amorphous ternary oxide containing gallium and zinc in a mole ratio of 1 to 2, O atom (bonded to 1 Ga and 3 Zn; 3.26 Å from the defect) at interstitial H (charge +1; as a hydroxyl; nearest metals Zn at 2.5 Å, Zn at 2.7 Å, Zn at 2.8 Å, Ga at 2.8 Å and Ga at 3.1 Å) | LAK on r²SCAN geometries (remark: such values missed their lab check; a learned potential made the glass; includes a lasting rearrangement of the glass) | ¹⁷O NMR quadrupolar coupling parameter C_Q -2.11 MHz
beta-Si₃N₄, silicon-site tin, charge state -2, off-site Sn (interstitial–vacancy-like), free-carrier scattering neglected, defect concentration 1×10²⁰ cm⁻³, directionally averaged | PBEsol (partly with r²SCAN force constants) + T-matrix and Boltzmann transport (remark: the same calculation in r2SCAN missed its lab check on dopants that give free carriers; the defect's scattering is probably a little low; this method makes the pure crystal's conductivity far too high; a defect's relative effect may be much too large) | relative lowering of the 300 K lattice thermal conductivity 67 %
Al(C₂H₅)Cl₂* dissociation into AlCl₂* and C₂H₅* on the Al/Rh-terminated RhAl(110) surface | rev-vdW-DF2 | Al-C bond length in the transition state (breaking bond) 2.85 Å | modulus of the imaginary harmonic frequency of the transition structure on a rigid slab 70 cm^-1 | net QTAIM charge on the adsorbate in the transition state 0.15 e | zero-point energy contribution to the forward activation barrier -0.02 eV
(Ca, W)-codoped t-ZrO₂ (P42/nmc) with dopants on 6.25% and 6.25% of cation sites, respectively, stress-free, Zr₂₈Ca₂W₂O₆₄ SQS supercell, one configuration | r²SCAN (remark: not checked against measurements; the tetragonal cell is distorted, and is tetragonal only on average) | shortest edge length of the pseudo-cubic unit cell 5.107 Å | intermediate pseudocubic lattice constant 5.113 Å | longest edge of the pseudocubic cell 5.268 Å
InGaZnO₄ in a low-density amorphous state at 4.75 g/cm³, O atom (bonded to 2 In, 1 Ga and 1 Zn; 3.80 Å from the defect) at an O vacancy holding one H (charge +1; as H on metal; the missing O was bonded to 2 In and 1 Ga; nearest metals Ga at 1.9 Å, In at 2.4 Å, In at 2.9 Å, Zn at 3.3 Å and Zn at 4.0 Å) | r²SCAN (remark: not checked against measurements; a learned potential made the glass; without the cell's charged background, about 0.2 eV higher per unit of positive charge; with the core hole its sign may differ) | O 1s BE shift (initial state only) vs. mean O BE of the defect-free film 0.86 eV | initial-state contribution to the O 1s binding energy shift, referenced to the same atom with no defect present 0.14 eV
O vacancy with added H near the interface of amorphous Al2O3 on β-Ga2O3(-201), 1.1 Å into the a-Al₂O₃ from interface 1 | r²SCAN (remark: one site in one model; a lower structure may be missing; the passivant doesn't stay bonded at the defect; a nearby site is lower; a lower state of another sort isn't counted; not checked against measurements) | binding energy (positive if bound) relative to a free H atom (Fermi level at the VBM of β-Ga2O3) 4.14 eV | binding energy (positive if bound) relative to a free H atom (Fermi level at mid-gap of β-Ga2O3) 2.63 eV
free-standing (101) slab of tetragonal (P42/nmc) HfO₂ with 3 cation layers, hkl for a 3.6 × 3.6 × 5.2 Å cell, adsorbate-free, in-plane cell optimized, areas quoted as cleaved | one-shot HSE06 on r²SCAN+rVV10 orbitals and geometries (remark: not checked against measurements) | bulk energy difference ΔE, parent phase minus monoclinic (P21/c) phase 155.5 meV per cation
Al,Sc-codoped t-HfO₂ (P42/nmc) with 6.25% Al and 6.25% Sc on the cation sublattice and 3.12% of O sites vacant for charge compensation, stress-free, Hf₂₈Al₂Sc₂O₆₂ SQS supercell, one configuration | HSE06 on r²SCAN+rVV10 geometries (remark: the same calculation in r2SCAN+rVV10 missed its lab check; the tetragonal cell is distorted, and is tetragonal only on average) | E − E_Pca2_1 -21.8 meV per formula unit